DFT results

Formula & Space group & Case & lab value & Theory & Remark & Result \\
\hline
Mn$_{2}$Ag$_{2}$AlS$_{6}$ (manganese silver aluminum sulfide) & C2/m & (010) face, film 10.1 angstroms in thickness & - & HSEsol & doubtful & calculated E$_{gap}$ 0.54 eV \\
SrMg2Pd & Cmcm & Ba substituting for Sr, 1 in 8 & - & PBEsol & - & electronic density of states near the Fermi level (within about 0.4 eV) 0.551 states/eV per atom \\
Ta-Rh-Ni compound TaRhNi$_{2}$ & Amm2 & - & - & PBEsol & - & electronic density of states near the Fermi level (within about 0.4 eV) 0.485 states/eV per atom \\
Ba$_{2}$PdO$_{3}$ (barium palladium oxide) & Immm & (001) face, film 6.6 angstroms in thickness & - & r2SCAN & - & EA 2.04 eV \\
Ge9Si7 & P3m1 & Sb substituting for Ge (site 6 of 9), 1 in 27 & - & optPBE-vdW & - & calculated energy gap between occupied and unoccupied states 0.000 eV \\
Sc4BiAsSe2 & P2/m & - & - & r2SCAN & - & electronic density of states near the Fermi level (within about 0.4 eV) 0.446 states/eV per atom \\
Hf-Zr-W-Ag compound HfZr$_{3}$W$_{4}$Ag$_{4}$ & I4mm & - & - & PBEsol & doubtful: the reference from which the result counts may be unsound & ΔE$_{mix}$ vs. P4/nmm HfWAg and P4/nmm ZrWAg -1.878 meV per atom \\
At2Br5Cl & Cm & - & - & SCAN+rVV10 & - & CBM effective mass 0.59 m_e \\
Ag$_{2}$CuAlSe$_{4}$ (silver copper aluminum selenide) & I-4 & neutral V$_\text{Ag}$ (site 1 of 2), 32-site supercell & - & PBEsol+DMFT & - & largest paramagnetic-state d-shell local moment at long times 0.030 μ_B; instantaneous d-shell moment (maximum over sites) 0.451 μ_B \\
rock-salt BaO & Fm-3m & - & bulk modulus 66.2 GPa (6-coordinated) & r2SCAN & - & K$_{0}$ 76 GPa \\
α-HGaO$_{2}$ & Pnma & (010) face, film 5.9 angstroms in thickness & HGaO2 (α, Pnma): optical gap 5.27 eV (direct allowed transition, sol-gel dip-coated film on quartz, UV-VIS absorption) & HSE06 & - & calculated E$_{gap}$ 4.75 eV \\
mu-phase Ta$_{6}$Ni$_{7}$ & - & (10-11) face, film 4.1 angstroms in thickness & - & EAM (force field) & - & specific surface energy 2.35 J/m2 \\
Fe-Co-Pt compound Fe$_{2}$Co$_{3}$Pt$_{4}$ & C2/m & (001) face, film 22.5 angstroms in thickness & - & PBEsol & - & electronic density of states near the Fermi level (within about 0.2 eV) 0.976 states/eV per atom; spin polarisation near the Fermi level -55.65 %; highest spin moment of any atom 2.924 μ_B \\
Sr$_{2}$Pt$_{3}$Al$_{4}$Ge (strontium platinum aluminum germanide) & P-4m2 & - & - & LDA (VWN) & - & electronic density of states near the Fermi level (within about 0.4 eV) 0.497 states/eV per atom \\
K$_{2}$Cu$_{2}$Si$_{3}$C & I4mm & - & - & r2SCAN & - & average volume per atom 34.4 Å3/atom \\
Ba-Zn-Sn compound BaZnSn$_{2}$ & C2/c & Cu$_\text{Zn}$, 1 out of 8 & - & r²SCAN+D3(BJ) & - & ΔE$_{sub}$ 0.10 eV \\